Simulation summary

* gas-phase reaction W(NEt2)6 → W(NHEt)(NEt2)5 + C2H4: PBE0-D3(BJ) (remark: not checked against measurements) enthalpy of activation, ΔH‡, at T = 298 K for one step 268.4 kJ mol⁻¹, Δ‡S (one step, 298 K, 1 bar) -5 J/(mol K)
* p(2×1)-O/Mo(110) (0.5 ML, threefold hollow), Si atom (bonded to 2 C and 2 N, and to O of the surface) of intact adsorbed SiMe2(NMe2)2, at a coverage of 0.89/nm²: RPBE ΔSCF on r2SCAN+rVV10 geometries (remark: not checked against measurements) core-level Si 2p3/2 binding-energy shift (relative to Si bonded to 2 N and 2 C in gaseous SiMe2(NMe2)2, after adding the adsorbate-free surface's work function) 0.34 eV
* ZrS2 on GaSe (antiparallel heterobilayer, AbbA CbA stacking), stacking listed bottom to top, anions in uppercase, layers strained to a common in-plane lattice constant: rev-vdW-DF2 (remark: not checked against measurements) calculated band-gap energy 0.6 eV
* amorphous SiO2 with 4.1 OH per nm², C atom (in C3H10N, which has no bond to the surface; bonded to 3 H and N) of reacted HNEtMe (turned into C3H10N (with H from the slab, with no bond to the surface)), coverage 0.69 per nm²: PBEsol ΔSCF on r2SCAN+rVV10 geometries (remark: not checked against measurements; one small patch, and a learned potential made the glass; the surface is metastable, as it has a lower form; other products may be lower) core-level C 1s binding-energy shift (relative to C bonded to 3 H and N in gaseous HNEtMe) 1.01 eV
* a-HfO2 with an OH site density of 6.7 sites/nm², reaction MoO2Cl2 → MoO2Cl* + Cl* at a full inhibitor layer of acetylacetone (enol) (bound by Hacac + OH* → C5H7O2* + H2O; 3.3 per nm²), 1.19 nm² supercell: HSE06-D3(BJ)//r2SCAN+rVV10 (remark: not checked against measurements; a surface atom is drawn up, over an unknown barrier; one patch of a glass that a learned potential made) ΔE_rxn (separated reactants → adsorbed products) -0.53 eV
* adsorbed Rh(c-CCHCHCHCH)(CH2CHCHCH2) on Rh(111): rev-vdW-DF2 total net Bader charge summed over the adsorbate atoms -0.16 e, work function change upon adsorption at one adsorbate per 1.57 nm² -0.99 eV, ω_max of the adsorbate (harmonic) 3112 cm-1
* gas-phase reaction Mo(CO)5(NCMe) → Mo(CO)4(NCMe) + CO, NCMe: acetonitrile: a collision-limit estimate on ωB97M(2)//PBE0-D3(BJ) (remark: not checked against measurements) upper bound on log10(k∞/s⁻¹) at 200 °C 1.7, upper bound on log10(k∞/s⁻¹) at 300 °C 4.7, upper bound on log10(k∞/s⁻¹) at 400 °C 6.8
* amorphous multicomponent oxide with In, Ga and Zn cations in a mole ratio of 1:1:2, Ga atom (bonded to 4 O; 3.68 Å from the defect) at interstitial H (charge -1; as a hydroxyl; nearest metals Zn at 2.3 Å, Zn at 2.4 Å, In at 2.5 Å, Zn at 2.8 Å and Zn at 3.1 Å): r2SCAN meta-GGA (remark: not checked against measurements; a learned potential made the glass; metals trap two of the electrons, and in HSE06 such forms are almost never as stable as charge +1; without the cell's charged background, about 0.2 eV higher per unit of positive charge; with the core hole its sign may differ) Ga 1s XPS binding energy shift (initial-state approximation) referenced to the mean of all Ga sites in the defect-free film -0.29 eV, initial-state ΔBE(Ga 1s) vs. the same atom without the defect 0.05 eV
* N-doped 4H-SiC (P6₃mc, 1.0×10²¹ cm⁻³, 2.08% of Si sites substituted), r2SCAN cell dimensions of the dopant-free crystal, periodic neutral dopants, h site 4-fold coordinated by C, local point group 3m, spin-orbit effects excluded: TASK on r2SCAN geometries (remark: not checked against measurements; another form is close in energy, and other methods may prefer it; other states lie between the host-like edges) calculated change in the gap between the host-like VBM and CBM on doping 0.060 eV
* H added to a threefold-coordinated C atom (bonded to three Si) near the 4H-SiC(0001)–Al2O3 interface, in the 4H-SiC, 1.1 Å away from interface 2 with Al2O3, C face (000-1): r2SCAN meta-GGA (remark: one site in one model; a lower structure may be missing; the same calculation in HSE06 missed its lab check) ΔE_r for passivation at E_F = (E_c + E_v)/2 of 4H-SiC (atoms exchanged with H2 molecules, negative = exothermic) -1.46 eV
* H_i near the interfaces of the HfO2/SiO2/Si(110) stack, 1.7 Å into the amorphous SiO2 from interface 4, the lower (110) face of Si against SiO2, bonded to 1 O at charge +1, bonded to 2 Hf at charge -1: HISS (remark: one site in one model; the H stays a proton, with its electrons on the stack's own atoms; a charge may be bound only by the small cell; its depth differs with its charge; the same calculation in HSE06 missed its lab check) U_eff (q = 0) -1.24 eV
* Rh single atom on a free-standing 1H-WS2 monolayer with a single O-for-S substitution in the top S layer: RPBE on r2SCAN+rVV10 geometries (remark: not checked against measurements) E_a for penetration of the sheet from above, from the landing site 4.87 eV, through-layer migration barrier for an atom landing on the lower face, relative to its landing site 5.30 eV